compound  space group  functional  result
MgRuO4  P21/c  r²SCAN  mean Bader charge (Mg) 1.77 e; mean Bader charge (Ru) 2.30 e; mean Bader charge (O) -1.02 e
InTaSe2  P-6m2  r²SCAN  mean Bader charge (In) 0.42 e; mean Bader charge (Ta) 1.50 e; mean Bader charge (Se) -0.96 e
Zr3CoIr2ZnAl2  Amm2  r²SCAN  mean Bader charge (Zr) 1.63 e; mean Bader charge (Co) -2.26 e; mean Bader charge (Ir) -2.59 e; mean Bader charge (Zn) -0.21 e; mean Bader charge (Al) 1.38 e
Ca2Pt4Al3  Cmce  r²SCAN  mean Bader charge (Ca) 1.40 e; mean Bader charge (Pt) -2.12 e; mean Bader charge (Al) 1.90 e